Simulation summary

MoZr2Ge2 (P4/mbm, no. 127), lattice parameters set to Ti2MoGe2 values / DFT-HSE06 / elastic constant C33 420.4 GPa / elastic constant C44 208.4 GPa / ν (Hill average) 0.269 / longitudinal sound velocity v_l (polycrystalline) 7.365 km s⁻¹ / v_t (polycrystal) 4.139 km s⁻¹ / θ_D from the mean sound velocity 551.5 K
MgLu2S3 (P-3m1) / HSE03 / elastic constant C33 143.7 GPa / elastic constant C44 65.41 GPa / ν (Hill average) 0.279 / longitudinal sound velocity v_l (polycrystalline) 4.763 km s⁻¹ / v_t (polycrystal) 2.638 km s⁻¹ / θ_D from the mean sound velocity 327.8 K